Calculated properties

According to DFT (r2SCAN), an O atom (bonded to 1 In, 1 Ga and 1 Zn; 3.00 Å from the defect) at an O vacancy (charge +2; the missing O was bonded to 1 In, 1 Ga and 2 Zn; nearest metals In at 2.3 Å, Zn at 2.4 Å, Zn at 2.5 Å, Ga at 2.8 Å and Zn at 3.4 Å) in low-density amorphous InGaZnO<sub>4</sub> (5.24 g/cm³) (remark: not checked against measurements; a learned potential made the glass; without the cell's charged background, about 0.2 eV higher per unit of positive charge; with the core hole its sign may differ) has an initial-state chemical shift of the O 1s binding energy from its mean in the defect-free film of 0.32 eV and a ΔE<sub>B</sub>(O 1s, initial state) with respect to the same site in the defect-free cell of 0.46 eV.